compound & case & method & remark & result \\
\hline
gas-phase reaction W(CH$_{3}$)$_{5}$(NH$_{2}$) + NH$_{3}$ → W(CH$_{3}$)$_{4}$(NH$_{2}$)$_{2}$ + CH$_{4}$ & - & PBE0-D3(BJ)//ωB97X-D3(BJ) & the same calculation in ωB97M-V missed its lab check on activation energies & activation enthalpy at 298 K (from separated reactants, singlet path) 51.0 kJ/mol \\
the aqueous cleavage of the Si-N bond of Si(NH2)2-NH in the ring Si(NH2)2NH(SiH2NH)3 (a cluster model of silicon nitride) by F⁻ & 3 further explicit waters, etchant at 1 mol/L, associative path & B3LYP-D4/C-PCM & this method missed its lab check; ωB97M-V's Si-N barriers are far below those from measured etch rates & Gibbs energy rise at 25 °C (between the two points that set ωB97M-V's barrier) 101.7 kJ/mol \\
SiO$_{2}$(101) (α-cristobalite, single SiOH: 4.9 nm⁻²) & C atom (in C7H9O3Ru; bonded to 2 H and 2 C) of the adsorbed product of the step O-Ru(EtCp)* + O3 → O-Ru(EtCpO3)* (earlier: Ru(EtCp)(dmpd) binds at O-H and loses dmpd as Hdmpd; dmpd = 2,4-dimethylpentadienyl), coverage = 0.61/nm2 & r2SCAN on r2SCAN+rVV10 geometries & the product may have lower forms & Bader charge of C (ground state) 0.06 e; Bader charge of C (with the core hole, counting its charge) -1.09 e; adsorbate's gain of Bader electrons with the core hole (which overstates the charge transfer) 0.12 \\
Si at the fcc Al Σ19(331)[1$\bar{1}$0] symmetric tilt grain boundary & solute coverage of one atom per 0.87 nm² & DFT-r2SCAN & only its sign was checked against measurements & Rice-Wang change in the work of separation per solute atom (negative if embrittling) (solute left where the cleavage finds it) 0.06 eV; change in the work of separation per area (solute left where the cleavage finds it) 0.01 J/m² \\
the reaction Rh(acac)(CO)2* → Rh(acac)(CO)* + CO* on Rh(211) precovered with 11.2 H per nm² & 1.78 nm² cell, acac: acetylacetonate & harmonic transition-state theory on rev-vdW-DF2 & this method missed its lab check on clean surfaces' barriers; may be too fast, as any rise to the separated fragments isn't counted & log10 of the forward rate constant in s⁻¹ (200 °C) 11.6; log10 of the forward rate constant in s⁻¹ (300 °C) 11.9; log10 of the forward rate constant in s⁻¹ (400 °C) 12.0; log10 of the reaction probability per collision from the gas (300 °C, if the layer doesn't block it) 0.0 \\
glassy InGaZnO$_{4}$ & reaction In-O + H2 → In-H + H-O of one molecule with one In-O bond, at the bond with the lowest-energy activated complex found & rev-vdW-DF2 on r2SCAN+rVV10 geometries & barely checked against measurements; a learned potential made the glass; probably about 0.2 eV too low, to judge by coupled cluster on molecules; the search is unsure in glasses with a metal; reducing the cations instead may be far more favourable & activation barrier (from the molecule's lowest state beside the bond) 0.18 eV \\
pristine copper (100) substrate & Cl atom (bonded to B, and to 2 Cu of the surface) of intact adsorbed BCl3, coverage = 0.99/nm2 & r2SCAN on r2SCAN+rVV10 geometries & - & Bader charge of Cl (ground state) -0.65 e; Bader charge of Cl (with the core hole, counting its charge) -0.07 e; adsorbate's gain of Bader electrons with the core hole (which overstates the charge transfer) 0.59 \\
β-Si$_{3}$N$_{4}$(0001) with a mixed termination of 6.0 NH$_{2}$ nm⁻² and 6.0 NH nm⁻² & etch step (*N)2(*NH)SiF + HCl(g) + NH3(g) → (*N)2SiClF···*NH2 + NH3(g) (HCl adding across the Si-N back bond (to *NH), with NH3 as the proton's relay), 1.50 nm² surface cell & RPBE//r2SCAN+rVV10 & r2SCAN+rVV10 missed its lab check on barriers; a higher saddle may lie on the way; a proton is already shared or passed in the adsorbed state; the saddle covers only a later part of the step & activation barrier (from the adsorbed state) 3.17 eV \\